{"compound": "gas-phase dissociation AcOMe⁺ → OAc + CH3⁺", "system": "parent molecule: methyl acetate", "method": "ωB97M-V//ωB97X-D3(BJ)", "remark": "not checked against measurements", "energy of dissociation at 0 K [eV]": 3.45}
{"compound": "the 180° domain wall on (100) in tetragonal Pb0.833Sr0.167TiO3", "system": "one random arrangement of 180 sites", "method": "HSE06 on r²SCAN+rVV10 geometries", "remark": "not checked against measurements; may not be converged with the cell's length", "mean domain-wall motion barrier (rigid planar wall, one step) [mJ/m²]": 80}
{"compound": "acid hydrolysis of the Si–Cl bond in SiCl3-Cl by aqueous H3O⁺", "system": "with 3 extra explicit water molecules and 1 M etchant, via an associative route", "method": "ωB97M-V/SMD//B3LYP-D4", "remark": "this method missed its lab check; probably too high, as the hydronium must stay beside the bond", "G(reactant complex) − G(separated reactants) at 25 °C [kJ/mol]": 50.5, "ΔG of TS1 for Si-O bond formation at 25 °C with respect to the separate reactants [kJ/mol]": 80.2, "Gibbs free energy of the intermediate (adduct) relative to the separated reactants at 25 °C [kJ/mol]": 65.5, "Gibbs energy change from the separated reactants to transition state 2 (Si–Cl bond scission accompanied by 2 hydrogen transfers) at 25 °C [kJ/mol]": 78.9, "G(product complex) − G(separated reactants) at 25 °C [kJ/mol]": 27.5}
{"compound": "wurtzite GaN with Sc on 8.33% of the cation sites", "system": "(0001) film at -3% biaxial strain, one quasi-random Ga44Sc4N48 cell, uniform polarization reversal through the layered hexagonal structure", "method": "DFT (LDA)", "P_s = ΔP/2 along the c axis [μC/cm²]": 146.4}
{"compound": "amorphous multicomponent oxide with In, Ga and Zn cations in a mole ratio of 2:1:1", "system": "H atom (of a hydroxyl; nearest O at 0.993 and 1.76 Å; its O has In at 2.24 Å (which has 6 O), In at 2.39 Å (5 O), In at 2.44 Å (6 O)) at interstitial H (charge -1; as a hydroxyl; nearest metals In at 2.5 Å, In at 2.7 Å, Zn at 2.8 Å, Zn at 2.8 Å and In at 2.9 Å)", "method": "HSE06 on r²SCAN geometries", "remark": "such values missed their lab check, which had only other elements; a learned potential made the glass; the structure isn't a minimum in HSE06; metals trap two of the electrons, and in HSE06 such forms are almost never as stable as charge +1; includes a lasting rearrangement of the glass", "C_Q (e²qQ/h) of ²H [MHz]": 0.211, "quadrupolar asymmetry": 0.03}
{"compound": "single Sc atom on unsupported graphene with a six-carbon pore, one hexagon in size, whose 6 pore-edge atoms are substituted by O", "method": "r²SCAN+rVV10", "remark": "this method missed its lab check", "maximum binding energy over all sites, relative to the free atom (positive = bound) [eV]": 2.04, "most favourable site energy per Sc atom relative to bulk Sc [eV]": 2.15, "energy change from an adatom on the pristine sheet to the most stable site [eV]": -0.49}
{"compound": "I-covered Pt(111) at a coverage of 11.2 I atoms/nm², starting from the clean surface", "system": "reaction 1/2 I2(g) → I(surface), in-plane supercell area: 0.80 nm2", "method": "RPBE//r²SCAN+rVV10", "remark": "r2SCAN+rVV10 missed its lab check; a rebuilt layer, which a real surface needn't reach; r2SCAN+rVV10's magnetism here may be an artefact", "average reaction energy from zero to this coverage [eV]": -0.40, "coverage-averaged reaction energy, 7.5 nm⁻² → this coverage [eV]": 0.09}
{"compound": "reaction MoCp(CO)2(NO)* + O* → Mo(CO)2(NO)* + cyclo[CH(O)CHCHCHCH]* on Mo(110)", "method": "optB88-vdW//rev-vdW-DF2", "remark": "the same calculation in rev-vdW-DF2 missed its lab check; the path may rise further; only an estimate, as no saddle converged", "activation barrier with respect to the separately adsorbed reactants [eV]": 5.03}
{"compound": "MoF6 adsorbed on amorphous Si2N2O with 1.7 NH2, 3.4 OH and 3.4 NH per nm²", "system": "coverage 0.85 per nm², intact", "method": "r²SCAN+rVV10", "remark": "one small patch, and a learned potential made the glass; the surface is metastable, as it has a lower form", "shortest bond from adsorbate Mo to surface N [Å]": 2.25, "O-H(surf)···F hydrogen bond length (shortest, H···F) [Å]": 1.86, "largest change in Mo-F bond length on adsorption [Å]": 0.078}
{"compound": "bare W(110)", "system": "reaction Si2Cl6 → Si(SiCl3)Cl2* + Cl* at a full inhibitor layer of (dimethylamino)trimethylsilane (bound by SiMe3(NMe2) → SiC5H14N* + ½ H2; 2.0 per nm²), less one molecule per cell,, 1.48 nm² cell, gas at 10 Pa", "method": "transition-state theory on r²SCAN+rVV10", "remark": "not checked against measurements; an unconfirmed saddle; other bonds change too; with estimated vibrations", "log k_b (base 10, backward reaction, s⁻¹) at 400 °C": -2.5, "lg of the reactive collision probability at the surface at 400 °C": 0.0}
{"compound": "trigonal yttrium oxyfluoride", "system": "interstitial N atom, optimal growth conditions for doping, N at -1.03 eV on a chemical-potential scale where the pure element is 0", "method": "r²SCAN with HSE06 band edges", "remark": "a lower state may be missing; an unsure finite-size correction; not checked against measurements", "defect formation energy at the valence band maximum (q = +3) [eV]": 0.19}
{"compound": "Si(111), with one H on each top Si atom", "system": "etch step (*Si)GeBr3 + HCl(g) → *SiH + GeBr3Cl(g) (HCl breaking the last Ge-Si back bond), 1.15 nm² cell", "method": "r²SCAN+rVV10", "r(Si–H) (newly formed bond, product) [Å]": 1.50}
{"compound": "amorphous InGaZnO4 of low density (4.75 g/cm³)", "system": "O atom (bonded to 2 Ga and 1 Zn; 3.35 Å from the defect) at an O vacancy (charge +2; the missing O was bonded to 2 In and 2 Zn; nearest metals Zn at 1.9 Å, Zn at 2.3 Å, In at 2.3 Å, In at 3.0 Å and Zn at 3.3 Å)", "method": "DFT-r2SCAN", "remark": "not checked against measurements; a learned potential made the glass; the structure isn't a minimum in HSE06; includes a lasting rearrangement of the glass; without the cell's charged background, about 0.2 eV higher per unit of positive charge; with the core hole its sign may differ", "initial-state ΔBE(O 1s) vs. the O mean in the defect-free film [eV]": 0.25, "initial-state O 1s core-level shift (CLS) from the same atom's binding energy in the pristine structure [eV]": -0.08}
{"compound": "YAlGe", "space_group": "Cmcm", "system": "structure optimized with r2SCAN, axes chosen so that b > c > a", "method": "DFT-r2SCAN", "ballistic-limit conductance per cross-sectional area, current crossing the (001) plane [×10¹⁵ S/m²]": 0.333, "ballistic-limit conductance per cross-sectional area, current crossing the (100) plane [×10¹⁵ S/m²]": 0.460, "ballistic-limit conductance per cross-sectional area, current crossing the (010) plane [×10¹⁵ S/m²]": 0.271, "ballistic-limit conductance per cross-sectional area, current crossing the (110) plane [×10¹⁵ S/m²]": 0.440, "ballistic-limit conductance per cross-sectional area, current crossing the (101) plane [×10¹⁵ S/m²]": 0.411, "ballistic-limit conductance per cross-sectional area, current crossing the (011) plane [×10¹⁵ S/m²]": 0.328}
{"compound": "gaseous SiH3(NMe2)⁺", "system": "doublet, cation of: (dimethylamino)silane", "method": "ωB97X-D3(BJ)", "ZPE correction [eV]": 2.896}
{"compound": "the second intermediate in the aqueous cleavage of the Si-N bond of SiF3-N(SiH3)2 (a cluster model of silicon nitride) by water (helped by ethylenediamine)", "system": "3 further explicit waters, etchant at 1 mol/L, associative path; at this point: adduct", "method": "B3LYP-D4/C-PCM", "interatomic distance r(Si-N) for the bond to the departing group [Å]": 1.745, "d(Si–O) of the new bond [Å]": 1.654, "angle of the new bond relative to the bond to the leaving group [degrees]": 124}
{"compound": "gas-phase dissociative electron attachment e⁻ + nBu → CH3CH2CH2CH⁻ + H", "system": "parent molecule: butyl radical", "method": "B2GP-PLYP-D3(BJ)//ωB97X-D3(BJ)", "remark": "not checked against measurements", "thermochemical threshold at 0 K [eV]": 4.05}
{"compound": "gas-phase elimination of an atomic chlorine anion from InHCl2⁻ to leave InHCl", "method": "ωB97M-V//ωB97X-D3(BJ)", "remark": "not checked against measurements", "energy of dissociation at 0 K [eV]": 2.07}
{"compound": "gas-phase dissociation BCl2(Me-amd)⁺ → BCl(Me-amd)⁺ + Cl", "system": "Me-amd: N,N'-dimethylacetamidinato", "method": "ωB97M-V//ωB97X-D3(BJ)", "remark": "not checked against measurements", "energy of dissociation at 0 K [eV]": 1.51}
{"compound": "amorphous In-Ga-Zn oxide (In:Ga:Zn = 3:1:2)", "system": "O atom (bonded to 2 In and 2 Zn; 2.91 Å from the defect) at an O vacancy holding one H (charge -1; as H on metal; the missing O was bonded to 3 In; nearest metals In at 1.5 Å, In at 2.2 Å, Ga at 2.5 Å, In at 2.7 Å and In at 3.5 Å)", "method": "HSE06 on r²SCAN geometries", "remark": "such values missed their lab check; a learned potential made the glass; it may ionize in a larger cell; metals trap two of the electrons, and in HSE06 such forms are almost never as stable as charge +1; includes a lasting rearrangement of the glass", "¹⁷O NMR quadrupolar coupling parameter C_Q [MHz]": -2.24}
{"compound": "aluminum nitride", "space_group": "P63mc", "system": "slip by 1/3[-12-10] on (10-10), interplanar spacing 1.79 Å at the slip plane", "method": "PBEsol on r²SCAN geometries", "remark": "not checked against measurements", "γ_usf with in-plane atomic positions held fixed and relaxation along the plane normal [mJ/m²]": 2468}
{"compound": "CH2C(CH2)O(ads) on Ru(10-15)", "method": "rev-vdW-DF2", "shortest C–Ru bond length between adsorbate and surface [Å]": 2.14, "shortest O–Ru bond length between adsorbate and surface [Å]": 1.99, "largest C-H bond length inside the adsorbate [Å]": 1.10, "C–C bond distance in the adsorbate [Å]": 1.45, "d(C–O) in the adsorbate [Å]": 1.33}
{"compound": "vacant Ga site near the interface of an amorphous HfO2 overlayer on amorphous InGa3Zn2O8", "system": "in the amorphous InGa3Zn2O8, 3.0 Å away from interface 1", "method": "TASK", "remark": "one site in one model; one charge is only metastable; the glass itself may hold the carrier; the defect moves or rebonds away from this site; includes a wider rearrangement of the stack; the same calculation in HSE06 missed its lab check", "trap energy E_T − E_V for the +3/+2 transition, with respect to the a-InGa3Zn2O8 valence band [eV]": -0.66, "trap energy E_T − E_V for the +2/0 transition, with respect to the a-InGa3Zn2O8 valence band [eV]": -0.20, "trap energy E_T − E_V for the +1/0 transition, with respect to the a-InGa3Zn2O8 valence band [eV]": -0.71}
{"compound": "aqueous Ge-O scission with HF as the etching species (Ge(OH)2F-OSiH3 cluster for SiGe oxide)", "system": "plus 3 explicit H2O, etchant conc. 1 M, proceeding associatively on a path other than the lowest found", "method": "r²SCAN-D4/SMD//B3LYP-D4", "remark": "this method missed its lab check", "largest free energy barrier at 25 °C measured from the reactants or any preceding minimum [kJ/mol]": 36.7}
{"compound": "magnesium oxide", "space_group": "Fm-3m", "system": "Ni-for-Mg substitution, 1×10^20 uncharged defects per cm³, each with 2 unpaired electrons", "method": "PBEsol (partly with r²SCAN force constants) + T-matrix and Boltzmann transport", "remark": "the same calculation in r2SCAN missed its lab check; leaves out scattering by the defect's spin or reorientation", "phonon thermal conductivity k_ph at room temperature for a Casimir length of 20 nm [W/mK]": 18.2, "phonon thermal conductivity k_ph at room temperature for a Casimir length of 100 nm [W/mK]": 28.5, "phonon thermal conductivity k_ph at room temperature for a Casimir length of 1000 nm [W/mK]": 37.6}
{"compound": "gaseous Mg(NMe2)(OH)", "system": "name: (dimethylamido)(hydroxo)magnesium", "method": "ωB97X-D3(BJ)", "Mg Hirshfeld charge [e]": 0.75, "Hirshfeld charge on the NMe2 ligand [e]": -0.36, "Hirshfeld charge on the OH ligand [e]": -0.39}
{"compound": "otherwise H-terminated Si0.75Ge0.25(001)-(2×1)", "system": "reaction SiHCl3(g) → SiHCl2* + Cl* (dissociative adsorption) at the two atoms of one dimer (bare Si and bare Si), 2.41 nm² simulation cell", "method": "rev-vdW-DF2//r²SCAN+rVV10", "remark": "not checked against measurements; one random arrangement of the alloy", "adsorption energy before reaction, E(adsorbed) − E(separated) [eV]": -0.37, "reaction energy relative to the separated reactants [eV]": -2.28}
{"compound": "β-Si3N4(0001) with NH2 and NH coverages of 6.0 and 6.0 nm⁻²", "system": "etch step (*N)2(*NH)SiCl + HF(g) → (*N)2SiClF···*NH2 (HF adding across the Si-N back bond (to *NH)), lateral cell size: 1.50 nm²", "method": "r²SCAN+rVV10", "vacuum-aligned HOMO level of the starting slab [eV]": -4.51, "lowest unoccupied level of the slab relative to the vacuum level before reaction [eV]": -0.60, "change in outward dipole moment per cell from the initial surface to the transition state [e Å]": -0.08}
{"compound": "zinc oxide", "space_group": "P63mc", "system": "wurtzite, (11-22)[11-2-3] shear, all other stress components relaxed", "method": "DFT-r2SCAN", "d(Zn–O) of the most stretched bond at shear strain γ = 0% [Å]": 1.982, "d(Zn–O) of the most stretched bond at shear strain γ = 1.4% [Å]": 1.981, "d(Zn–O) of the most stretched bond at shear strain γ = 3.5% [Å]": 1.982, "d(Zn–O) of the most stretched bond at shear strain γ = 7% [Å]": 1.985, "d(Zn–O) of the most stretched bond at shear strain γ = 10.5% [Å]": 1.989, "d(Zn–O) of the most stretched bond at shear strain γ = 14% [Å]": 1.995}
{"compound": "3C-silicon carbide", "system": "As-for-C substitution, charge state +1, free-carrier scattering neglected", "method": "r²SCAN + T-matrix and Boltzmann transport", "remark": "this method missed its lab check on dopants that give free carriers; the defect's scattering is probably a little low; may not be converged in the phonon mesh", "defect concentration for a 10% reduction in lattice thermal conductivity at room temperature [per cm³]": 2.9e+18, "defect concentration for a 50% reduction in lattice thermal conductivity at room temperature [per cm³]": 7e+19}
{"compound": "antipolar orthorhombic (Pbca) ZrO2 with Al on 9.38% of the cation sites and V on 9.38% of the cation sites", "system": "stress-free, one quasi-random Zr26Al3V3O64 cell", "method": "DFT-r2SCAN", "remark": "not checked against measurements; the polar phase is strongly distorted", "energy difference from the polar Pca2_1 phase, E − E(Pca2_1) [meV per formula unit]": 50.9}
{"compound": "Pca2_1 Hf0.5Zr0.5O2 (001) slab in vacuum (2 cation layers)", "system": "polar c axis, layer-by-layer Hf/Zr ordering, coverage of 2 H2O on each face with 1 H⁺ relocated from the positive to the negative face, both per 26 Å²", "method": "HSE06 on r²SCAN+rVV10 geometries", "remark": "this method missed its lab check; sensitive to the arrangement of H; the k-mesh can miss a band edge", "bulk-referenced ionization potential of the positively polarized surface [eV]": 6.81, "bulk-referenced ionization potential of the negatively polarized surface [eV]": 6.95}